formula, symmetry, system, theory, average outward displacement of the defect's nearest neighbors [Å], greatest distance moved by any host atom [Å]
ordered Ta₀.₂₅Nb₀.₇₅As₀.₂₅P₀.₇₅, Cm, "neutral As-on-Nb antisite defect (site 1 of 6), 32-site supercell", DFT-r2SCAN, 0.066, 0.171